Calculated properties

short-circuited SrVO3/BaTiO3/SrVO3 (001) capacitor with a tetragonal P4mm film and VO2-terminated electrodes, monodomain ferroelectric of 17 cation planes with BaO terminations, cubic-perovskite-type SrVO3 epitaxially strained to it, atomically sharp interfaces by spin-polarized r²SCAN+rVV10 on geometries relaxed without spin (remark: the same calculation in HSE06 missed its lab check; carriers spilled into the film in r2SCAN+rVV10, so barriers and fields reflect a pinned band edge, not the interface) -> electron Schottky barrier height with polarization pointing away from the interface 0.53 eV, electron injection barrier at the electrode to which the polarization points -0.22 eV, hole injection barrier at the electrode from which the polarization points away 1.69 eV, Schottky barrier for holes ΦBp (P toward the contact) 2.44 eV
shorted ZrO2-based FeCAP (Pca21 phase, (111) orientation) with VN(111) electrodes terminated by nitrogen, 6-cation-layer film, NaCl-type VN coherently strained to it, single domain, atomically abrupt interfaces, cubic fluorite as the polarization reference by r²SCAN+rVV10 (remark: the same calculation in HSE06 missed its lab check; the electrode is strained by up to 6.5%; an electrode reconstructed) -> electron Schottky barrier height with polarization pointing away from the interface 1.12 eV, electron injection barrier at the electrode to which the polarization points 1.48 eV, hole injection barrier at the electrode from which the polarization points away 3.29 eV, Schottky barrier for holes ΦBp (P toward the contact) 2.93 eV
MFM capacitor at V = 0 (film: Pca21 HfO2 (001), both electrodes: ZrN (111) with N termination), 8-cation-layer film, NaCl-type ZrN coherently strained to it, single domain, atomically abrupt interfaces, cubic fluorite as the polarization reference by TASK on r²SCAN+rVV10 geometries (remark: the same calculation in HSE06 missed its lab check; the electrode is strained by up to 6.9%; an electrode reconstructed) -> electron Schottky barrier height with polarization pointing away from the interface 3.05 eV, electron injection barrier at the electrode to which the polarization points 4.38 eV, hole injection barrier at the electrode from which the polarization points away 2.86 eV, Schottky barrier for holes ΦBp (P toward the contact) 1.53 eV
shorted capacitor of polar (Pca21) Hf0.5Zr0.5O2 (001) on W(110) and under Mo(110), 8 cation planes thick, ordered alloy, bcc W and bcc Mo strained to fit the film, abrupt single-domain model, polarization counted from cubic fluorite, polarized away from the top interface by HSE06 band edges on the r²SCAN+rVV10 line-up (remark: this method missed its lab check; sensitive to the k-mesh) -> electron Schottky barrier height with polarization pointing away from the interface 2.10 eV, electron injection barrier at the electrode to which the polarization points 2.31 eV, hole injection barrier at the electrode from which the polarization points away 3.67 eV, Schottky barrier for holes ΦBp (P toward the contact) 3.46 eV
MFM capacitor at V = 0 (film: Pca21 Hf0.5Zr0.5O2 (111), both electrodes: Ru (0001)), 6 cation planes thick, ordered alloy, hcp Ru strained to fit the film, abrupt single-domain model, polarization counted from cubic fluorite, with 1/2 O added and 1/2 H added for each outermost cation at its top interface, polarized away from the top interface by HSE06 band edges on the r²SCAN+rVV10 line-up (remark: this method missed its lab check) -> electron Schottky barrier height with polarization pointing away from the interface 2.75 eV, electron injection barrier at the electrode to which the polarization points 2.51 eV, hole injection barrier at the electrode from which the polarization points away 2.99 eV, Schottky barrier for holes ΦBp (P toward the contact) 3.24 eV
a shorted capacitor of polar (Pca21) Hf0.5Zr0.5O2 (001) between RuAl(110) electrodes, 6 cation planes thick, ordered alloy, CsCl-type RuAl strained to fit the film, abrupt single-domain model, polarization counted from cubic fluorite by spin-polarized r²SCAN+rVV10 on geometries relaxed without spin (remark: the same calculation in HSE06 missed its lab check; the film is so thin that its interfaces distort its middle) -> electron Schottky barrier height with polarization pointing away from the interface 1.62 eV, electron injection barrier at the electrode to which the polarization points 1.52 eV, hole injection barrier at the electrode from which the polarization points away 2.98 eV, Schottky barrier for holes ΦBp (P toward the contact) 3.08 eV
short-circuited SrRuO3/BaTiO3/SrRuO3 (001) capacitor with a tetragonal P4mm film and SrO-terminated electrodes, 17 cation planes thick, ending in TiO2, cubic perovskite SrRuO3 strained to fit the film, abrupt single-domain model, with Al in place of all the outermost cations at its top interface, polarized toward the top interface, reached by spontaneous reversal from the opposite polarity by spin-polarized r²SCAN+rVV10 on geometries relaxed without spin (remark: the same calculation in HSE06 missed its lab check; sensitive to spin) -> electron Schottky barrier height with polarization pointing away from the interface 1.20 eV, electron injection barrier at the electrode to which the polarization points 1.55 eV, hole injection barrier at the electrode from which the polarization points away 1.03 eV, Schottky barrier for holes ΦBp (P toward the contact) 0.67 eV
short-circuited TaN(111)/wz-Al0.67Sc0.33N(0001)/TaN(111) heterostructure with each electrode terminated by its Ta plane, 8-cation-plane alloy slab with ordered zigzag chains of the minor cation, TaN in the NaCl structure epitaxially strained to the slab, atomically abrupt contacts, no domain walls by PBEsol on r²SCAN+rVV10 geometries (remark: the same calculation in HSE06 missed its lab check; the electrode is strained by up to 5.4%; a band edge is near the Fermi level in r2SCAN+rVV10, so carriers may spill into the film) -> electron Schottky barrier height with polarization pointing away from the interface 0.61 eV, electron injection barrier at the electrode to which the polarization points -0.04 eV, hole injection barrier at the electrode from which the polarization points away 1.98 eV, Schottky barrier for holes ΦBp (P toward the contact) 2.64 eV
FE HfO2(111) (Pca2_1) between (111)-oriented rhodium plates with no voltage across them, sharp-interface monodomain model, 6 cation planes, fcc Rh strained to the film's in-plane cell, cubic fluorite reference for P by RPBE on r²SCAN+rVV10 geometries (remark: the same calculation in HSE06 missed its lab check) -> electron Schottky barrier height with polarization pointing away from the interface 2.18 eV, electron injection barrier at the electrode to which the polarization points 2.27 eV, hole injection barrier at the electrode from which the polarization points away 2.36 eV, Schottky barrier for holes ΦBp (P toward the contact) 2.27 eV
metal-ferroelectric-metal stack of (001)-oriented P4mm PbTiO3 and Pt(001) electrodes at zero bias, 16 cation planes thick, ending in TiO2 below and PbO above, fcc Pt strained to fit the film, abrupt single-domain model, polarized toward the top interface by r²SCAN+rVV10 (remark: the same calculation in HSE06 missed its lab check) -> electron Schottky barrier height with polarization pointing away from the interface 1.00 eV, electron injection barrier at the electrode to which the polarization points 0.94 eV, hole injection barrier at the electrode from which the polarization points away 1.05 eV, Schottky barrier for holes ΦBp (P toward the contact) 1.11 eV
FE Hf0.5Zr0.5O2(111) (Pca2_1) between (111)-oriented molybdenum plates with no voltage across them, monodomain ferroelectric 6 cation layers thick, bcc Mo strained to be commensurate with it, ordered cation sublattice, sharp interfaces, zero of polarization at cubic fluorite by PBEsol on r²SCAN+rVV10 geometries (remark: the same calculation in HSE06 missed its lab check; the electrode is strained by up to 7.2%) -> electron Schottky barrier height with polarization pointing away from the interface 0.74 eV, electron injection barrier at the electrode to which the polarization points 0.99 eV, hole injection barrier at the electrode from which the polarization points away 3.30 eV, Schottky barrier for holes ΦBp (P toward the contact) 3.05 eV
wurtzite-phase ZnO(0001) layer between two rhodium (111) contacts held at the same potential, monodomain ferroelectric 8 cation layers thick, fcc Rh constrained to its in-plane lattice, abrupt interfaces by LDA on r²SCAN+rVV10 geometries (remark: the same calculation in HSE06 missed its lab check; carriers spilled into the film in r2SCAN+rVV10, so barriers and fields reflect a pinned band edge, not the interface) -> electron Schottky barrier height with polarization pointing away from the interface -0.59 eV, electron injection barrier at the electrode to which the polarization points 0.07 eV, hole injection barrier at the electrode from which the polarization points away 1.34 eV, Schottky barrier for holes ΦBp (P toward the contact) 0.68 eV
a shorted capacitor of tetragonal (P4mm) KNbO3 (001) between Pt(001) electrodes, 17 cation planes thick, ending in NbO2, fcc Pt strained to fit the film, abrupt single-domain model by PBEsol on r²SCAN+rVV10 geometries (remark: the same calculation in HSE06 missed its lab check; sensitive to the k-mesh; carriers spilled into the film in r2SCAN+rVV10, so barriers and fields reflect a pinned band edge, not the interface) -> electron Schottky barrier height with polarization pointing away from the interface -0.02 eV, electron injection barrier at the electrode to which the polarization points -0.49 eV, hole injection barrier at the electrode from which the polarization points away 1.57 eV, Schottky barrier for holes ΦBp (P toward the contact) 2.04 eV
metal-ferroelectric-metal stack of (001)-oriented P4mm KNbO3 and Al(001) electrodes at zero bias, 16 cation planes thick, ending in NbO2 below and KO above, fcc Al strained to fit the film, abrupt single-domain model, polarized away from the top interface by RPBE on r²SCAN+rVV10 geometries (remark: the same calculation in HSE06 missed its lab check; an electrode reconstructed; sensitive to the k-mesh; carriers spilled into the film in r2SCAN+rVV10, so barriers and fields reflect a pinned band edge, not the interface) -> electron Schottky barrier height with polarization pointing away from the interface -0.07 eV, electron injection barrier at the electrode to which the polarization points -0.45 eV, hole injection barrier at the electrode from which the polarization points away 1.71 eV, Schottky barrier for holes ΦBp (P toward the contact) 2.09 eV
MFM capacitor at V = 0 (film: Pca21 Hf0.5Zr0.5O2 (001), both electrodes: VN (111) with V termination), tFE = 8 cation layers, ordered cations, B1-VN strained to the FE lattice, abrupt monodomain model, P vs. cubic fluorite by PBEsol on r²SCAN+rVV10 geometries (remark: the same calculation in HSE06 missed its lab check) -> electron Schottky barrier height with polarization pointing away from the interface 1.05 eV, electron injection barrier at the electrode to which the polarization points 1.35 eV, hole injection barrier at the electrode from which the polarization points away 3.00 eV, Schottky barrier for holes ΦBp (P toward the contact) 2.70 eV
a shorted capacitor of wurtzite GaN (0001) between Hf(0001) electrodes, 8 cation planes thick, hcp Hf strained to fit the film, single domain by PBEsol with a finer k-mesh on r²SCAN+rVV10 geometries (remark: the same calculation in HSE06 missed its lab check; an interface reacted; a band edge may be pinned at the Fermi level; in GaN, electron barriers came out too high and hole barriers too low) -> electron Schottky barrier height with polarization pointing away from the interface 0.31 eV, electron injection barrier at the electrode to which the polarization points 1.43 eV, hole injection barrier at the electrode from which the polarization points away 1.58 eV, Schottky barrier for holes ΦBp (P toward the contact) 0.46 eV
wurtzite GaN(0001) sandwiched between short-circuited N-terminated MoN(0001) electrodes, tFE = 8 cation layers, MoN (NiAs type) strained to match the FE, single domain, abrupt metal/FE interfaces by HSE06 band edges on the r²SCAN+rVV10 line-up (remark: this method missed its lab check; an electrode reconstructed; carriers spilled into the film in r2SCAN+rVV10, so barriers and fields reflect a pinned band edge, not the interface; in GaN, electron barriers came out too high and hole barriers too low) -> electron Schottky barrier height with polarization pointing away from the interface -0.36 eV, electron injection barrier at the electrode to which the polarization points 2.02 eV, hole injection barrier at the electrode from which the polarization points away 3.56 eV, Schottky barrier for holes ΦBp (P toward the contact) 1.18 eV
wurtzite-phase Al0.67Sc0.33N(0001) layer between two platinum (111) contacts held at the same potential, 8 cation planes thick, ordered alloy with zigzag chains of the rarer cation, fcc Pt strained to fit the film, abrupt single-domain model, with Si in place of all the outermost cations at its top interface, polarized toward the top interface by PBEsol with a finer k-mesh on r²SCAN+rVV10 geometries (remark: the same calculation in HSE06 missed its lab check; an electrode reconstructed) -> electron Schottky barrier height with polarization pointing away from the interface 1.40 eV, electron injection barrier at the electrode to which the polarization points 2.09 eV, hole injection barrier at the electrode from which the polarization points away 1.35 eV, Schottky barrier for holes ΦBp (P toward the contact) 0.66 eV
a shorted capacitor of tetragonal (P4mm) PbTiO3 (001) between Pd(001) electrodes, 16 cation planes thick, ending in TiO2 below and PbO above, fcc Pd strained to fit the film, abrupt single-domain model, polarized toward the top interface by LDA on r²SCAN+rVV10 geometries (remark: the same calculation in HSE06 missed its lab check) -> electron Schottky barrier height with polarization pointing away from the interface 0.90 eV, electron injection barrier at the electrode to which the polarization points 0.46 eV, hole injection barrier at the electrode from which the polarization points away 0.72 eV, Schottky barrier for holes ΦBp (P toward the contact) 1.16 eV
wurtzite-phase Al0.67Sc0.33N(0001) layer between two iridium (110) contacts held at the same potential, single-domain film of 8 cation layers, minority cations ordered in zigzag chains, sharp interfaces, fcc Ir electrodes strained to the film lattice by TASK on r²SCAN+rVV10 geometries (remark: the same calculation in HSE06 missed its lab check) -> electron Schottky barrier height with polarization pointing away from the interface 2.29 eV, electron injection barrier at the electrode to which the polarization points 1.59 eV, hole injection barrier at the electrode from which the polarization points away 1.49 eV, Schottky barrier for holes ΦBp (P toward the contact) 2.20 eV
MFM capacitor at V = 0 (film: Pca21 Hf0.5Zr0.5O2 (001), both electrodes: W (110)), 8 cation planes thick, ordered alloy, bcc W strained to fit the film, abrupt single-domain model, polarization counted from cubic fluorite, with Nb in place of all the outermost cations and 1/2 O added for each outermost cation at its top interface, polarized toward the top interface by RPBE on r²SCAN+rVV10 geometries (remark: the same calculation in HSE06 missed its lab check) -> electron Schottky barrier height with polarization pointing away from the interface 1.38 eV, electron injection barrier at the electrode to which the polarization points 1.36 eV, hole injection barrier at the electrode from which the polarization points away 2.77 eV, Schottky barrier for holes ΦBp (P toward the contact) 2.79 eV
a shorted capacitor of polar (Pca21) Hf0.5Zr0.5O2 (001) between Rh(110) electrodes, 8 cation planes thick, ordered alloy, fcc Rh strained to fit the film, abrupt single-domain model, polarization counted from cubic fluorite by LDA on r²SCAN+rVV10 geometries (remark: the same calculation in HSE06 missed its lab check) -> electron Schottky barrier height with polarization pointing away from the interface 2.04 eV, electron injection barrier at the electrode to which the polarization points 2.13 eV, hole injection barrier at the electrode from which the polarization points away 1.95 eV, Schottky barrier for holes ΦBp (P toward the contact) 1.85 eV
FE Hf0.5Zr0.5O2(001) (Pca2_1) between (001)-oriented iridium plates with no voltage across them, ferroelectric: ordered alloy, 8 cation layers, single domain, electrodes: FCC Ir strained to the ferroelectric, interfaces: abrupt, polarization reference: cubic fluorite by PBEsol on r²SCAN+rVV10 geometries (remark: the same calculation in HSE06 missed its lab check; the electrode is strained by up to 7.4%; an electrode reconstructed) -> electron Schottky barrier height with polarization pointing away from the interface 1.98 eV, electron injection barrier at the electrode to which the polarization points 2.41 eV, hole injection barrier at the electrode from which the polarization points away 2.06 eV, Schottky barrier for holes ΦBp (P toward the contact) 1.63 eV
metal-ferroelectric-metal stack of (001)-oriented P4mm PbZr0.5Ti0.5O3 and Pt(001) electrodes at zero bias, 17 cation planes thick, ending in (Zr,Ti)O2, ordered alloy, fcc Pt strained to fit the film, abrupt single-domain model by TASK on r²SCAN+rVV10 geometries (remark: the same calculation in HSE06 missed its lab check) -> electron Schottky barrier height with polarization pointing away from the interface 1.79 eV, electron injection barrier at the electrode to which the polarization points 1.28 eV, hole injection barrier at the electrode from which the polarization points away 1.62 eV, Schottky barrier for holes ΦBp (P toward the contact) 2.13 eV
MFM capacitor at V = 0 (film: Pca21 ZrO2 (001), both electrodes: Cu (111)), sharp-interface monodomain model, 8 cation planes, fcc Cu strained to the film's in-plane cell, cubic fluorite reference for P by PBEsol on r²SCAN+rVV10 geometries (remark: the same calculation in HSE06 missed its lab check) -> electron Schottky barrier height with polarization pointing away from the interface 1.70 eV, electron injection barrier at the electrode to which the polarization points 1.99 eV, hole injection barrier at the electrode from which the polarization points away 2.14 eV, Schottky barrier for holes ΦBp (P toward the contact) 1.85 eV
metal-ferroelectric-metal stack of (001)-oriented P4mm BaTiO3 and V(001) electrodes at zero bias, 16 cation planes thick, ending in TiO2 below and BaO above, bcc V strained to fit the film, abrupt single-domain model, polarized away from the top interface, reached by spontaneous reversal from the opposite polarity by spin-polarized r²SCAN+rVV10 on geometries relaxed without spin (remark: the same calculation in HSE06 missed its lab check; the electrode is strained by up to 5.9%; carriers spilled into the film in r2SCAN+rVV10, so barriers and fields reflect a pinned band edge, not the interface) -> electron Schottky barrier height with polarization pointing away from the interface -0.42 eV, electron injection barrier at the electrode to which the polarization points -0.03 eV, hole injection barrier at the electrode from which the polarization points away 2.65 eV, Schottky barrier for holes ΦBp (P toward the contact) 2.26 eV
short-circuited TiN(111)/wz-Al0.67Sc0.33N(0001)/TiN(111) heterostructure with each electrode terminated by its Ti plane, 8 cation planes thick, ordered alloy with zigzag chains of the rarer cation, rock-salt TiN strained to fit the film, single domain, with 1/3 N added for each outermost cation at its top interface, polarized toward the top interface by HSE06 band edges on the r²SCAN+rVV10 line-up (remark: this method missed its lab check; the electrode is strained by up to 5.6%) -> electron Schottky barrier height with polarization pointing away from the interface 1.00 eV, electron injection barrier at the electrode to which the polarization points 1.98 eV, hole injection barrier at the electrode from which the polarization points away 3.28 eV, Schottky barrier for holes ΦBp (P toward the contact) 2.30 eV
shorted HfO2-based FeCAP (Pca21 phase, (001) orientation) with WSi2(001) electrodes terminated by silicon, 8 cation planes thick, tetragonal WSi2 strained to fit the film, abrupt single-domain model, polarization counted from cubic fluorite by PBEsol with a finer k-mesh on r²SCAN+rVV10 geometries (remark: the same calculation in HSE06 missed its lab check) -> electron Schottky barrier height with polarization pointing away from the interface 1.62 eV, electron injection barrier at the electrode to which the polarization points 2.24 eV, hole injection barrier at the electrode from which the polarization points away 2.82 eV, Schottky barrier for holes ΦBp (P toward the contact) 2.20 eV
a shorted capacitor of polar (Pca21) HfO2 (001) between IrAl(110) electrodes, 8 cation planes thick, CsCl-type IrAl strained to fit the film, abrupt single-domain model, polarization counted from cubic fluorite by r²SCAN+rVV10 (remark: the same calculation in HSE06 missed its lab check; sensitive to the k-mesh) -> electron Schottky barrier height with polarization pointing away from the interface 2.56 eV, electron injection barrier at the electrode to which the polarization points 2.55 eV, hole injection barrier at the electrode from which the polarization points away 2.42 eV, Schottky barrier for holes ΦBp (P toward the contact) 2.43 eV
ferroelectric orthorhombic (Pca2_1) Hf0.5Zr0.5O2(001) sandwiched between TiN(110) electrodes under short-circuit conditions, tFE = 8 cation layers, ordered cations, B1-TiN strained to the FE lattice, abrupt monodomain model, P vs. cubic fluorite by RPBE on r²SCAN+rVV10 geometries (remark: the same calculation in HSE06 missed its lab check) -> electron Schottky barrier height with polarization pointing away from the interface 1.70 eV, electron injection barrier at the electrode to which the polarization points 0.66 eV, hole injection barrier at the electrode from which the polarization points away 2.42 eV, Schottky barrier for holes ΦBp (P toward the contact) 3.46 eV
ferroelectric orthorhombic (Pca2_1) Hf0.5Zr0.5O2(001) sandwiched between CoAl(110) electrodes under short-circuit conditions, single-domain ordered-alloy film of 8 cation layers, abrupt interfaces, CsCl-type CoAl coherently strained to the film, cubic fluorite as the polarization reference by LDA on r²SCAN+rVV10 geometries (remark: the same calculation in HSE06 missed its lab check; the electrode is strained by up to 6.9%; sensitive to spin) -> electron Schottky barrier height with polarization pointing away from the interface 1.11 eV, electron injection barrier at the electrode to which the polarization points 1.88 eV, hole injection barrier at the electrode from which the polarization points away 2.90 eV, Schottky barrier for holes ΦBp (P toward the contact) 2.13 eV
wurtzite-phase Al0.67Sc0.33N(0001) layer between two aluminum (111) contacts held at the same potential, 8 cation planes thick, ordered alloy with zigzag chains of the rarer cation, fcc Al strained to fit the film, abrupt single-domain model, with 1/3 N added for each outermost cation at its top interface, polarized away from the top interface by LDA on r²SCAN+rVV10 geometries (remark: the same calculation in HSE06 missed its lab check; an electrode reconstructed) -> electron Schottky barrier height with polarization pointing away from the interface 0.55 eV, electron injection barrier at the electrode to which the polarization points 0.80 eV, hole injection barrier at the electrode from which the polarization points away 2.28 eV, Schottky barrier for holes ΦBp (P toward the contact) 2.03 eV